First-principles data

hybrid DFT (HSE06) predicts that a neutral Cu-on-Au antisite in AuCuSn3 in P-1 (30-atom cell) has a density of electronic states g(E) within roughly 0.4 eV on either side of the Fermi level of 0.367 states/eV per atom.
SCAN predicts that A15 AuTi3 has a density of electronic states g(E) within roughly 0.4 eV on either side of the Fermi level of 0.978 states/eV per atom.
hybrid DFT (HSE06) gives the (100) surface of SrPdP (strontium palladium phosphide) in I4_1md (film thickness 8.4 Å) a calculated E_gap of 0.00 eV.
DFT (PBEsol) predicts that an Ag dopant on an In site (6-fold site) in intermetallic Sr2In in P31m (substitution level 1/9) has an energy of substitution of 0.42 eV.
DFT (r2SCAN) predicts that neutral antisite Ni on the Pb sublattice (7-fold site) in intermetallic La4Ni3Pb4 in R3 (33-atom supercell, referenced to the pure elements) has a formation enthalpy of -0.28 eV.
r²SCAN+rVV10 gives an Ag dopant on an Ir site in intermetallic Ti6IrPd in Pm-3 (substitution level 1/4) an energy of substitution of 2.21 eV.
DFT (PBEsol) gives intermetallic PdAuIn2 in Fm-3m a softest optical mode frequency at q = 0 (negative if unstable) of 74.94 cm^-1.
hybrid DFT (HSE06) gives intermetallic FeRhCoGa in F-43m a density of electronic states g(E) within roughly 0.2 eV on either side of the Fermi level of 0.162 states/eV per atom, a near-E_F spin polarization of 92.52 % and a highest spin moment of any atom of 3.411 μB.
DFT (PBEsol) gives a neutral missing Ge atom (site 2 of 2) in LuGe2TaO8 in I-4 (24-atom supercell, referenced to the pure elements) a formation enthalpy of 10.79 eV.
DFT (r2SCAN) gives the (100) surface of SrMg2InGe (strontium magnesium indium germanide) in I4mm (film thickness 9.1 Å) a work function Φ of 3.39 eV.
PET-OMat-S (machine-learned potential) predicts that a neutral Ti-on-Si antisite (3-fold site) in ScCoTiSi2 in C2/m (30-atom cell, from the pure elements) has a formation enthalpy of 2.00 eV.
optB86b-vdW gives neutral O in an interstitial position in In6P4AsSb in C2 (36-atom supercell, referenced to the pure elements) (remark: doubtful: it includes the strain energy of another functional's geometry) a formation enthalpy of -1.64 eV.